DFT results

[BEEF-vdW] Mg2Ir5B2Ge (No. 127): near-Fermi-level density of states (DOS, window half-width ≈ 0.4 eV) = 0.169 states/eV per atom
[r2SCAN+SOC] Ti4CoSn (No. 124): near-Fermi-level density of states (DOS, window half-width ≈ 0.4 eV) = 1.194 states/eV per atom
[r2SCAN+D3(BJ)-ATM] Ta2Nb2MoSe10 (R3m), neutral Se vacancy (site 2 of 10), 45-atom cell: near-Fermi-level density of states (DOS, window half-width ≈ 0.4 eV) = 0.525 states/eV per atom
[r2SCAN+rVV10] HfTaFe4 (No. 216), Zn_Fe defect, on 1 of 16 sublattice sites: near-Fermi-level density of states (DOS, window half-width ≈ 0.4 eV) = 0.656 states/eV per atom, spin polarization P close to the Fermi level = -0.13 %, highest spin moment of any atom = 2.321 μB